Al3 Co1 Cu1 Hf3 Ir1 (No. 174) by DFT-r2SCAN → Hf magnetic moment -0.05 μ_B, Co magnetic moment 0.89 μ_B, Ir magnetic moment -0.07 μ_B